Simulation summary

Calculations on tetragonal GeO₂ (uniaxially strained by +1.6% along [001], zero transverse strain) with r²SCAN yield an energy relative to the unstrained cell of 3.807 meV/atom and a uniaxial stress, positive in tension of 8.767 GPa.

Calculations on Cs₄TlBr₅ (space group I4) ((001)-plane biaxial strain: +1%, cell clamped out of plane) with r²SCAN yield a mean distance to the nearest neighbour of 3.460 Å, a shortest distance from Cs to its first shell of neighbours of 3.616 Å and a longest distance from Cs to its first shell of neighbours of 3.768 Å.

Calculations on CoSn₂ (space group I4/mcm) (uniaxially strained by +2.4% along [100], zero transverse strain) with GGA-PBEsol yield a lowest optical phonon at the zone centre (negative if imaginary) of 100.3 cm⁻¹.

With HSE, we obtain for TiRuAl₂ (space group F4̄3m) (at a pressure of 12 GPa) a volume of 13.3 Å³ per atom.